Simulation summary

At the DFT (r2SCAN) level, Ta2CrRu (space group P4/mmm) shows a density of states within about 0.2 eV of the Fermi energy of 0.315 states/eV per atom and an average v<sub>F</sub> of 3.981 10⁵ m/s.

At the DFT (PBEsol) level, intermetallic Mo<sub>3</sub>In (space group P4/mmm) (on the lattice of Ta3In) shows a density of states within about 0.2 eV of the Fermi energy of 0.718 states/eV per atom and an average v<sub>F</sub> of 3.114 10⁵ m/s.

According to r²SCAN+rVV10, BaCd2AuZn (space group I4mm) has a density of states within about 0.2 eV of the Fermi energy of 0.588 states/eV per atom.

According to r²SCAN-L, CdI2-type Te<sub>2</sub>Ti has a density of states within about 0.2 eV of the Fermi energy of 0.461 states/eV per atom and an average v<sub>F</sub> of 3.669 10⁵ m/s.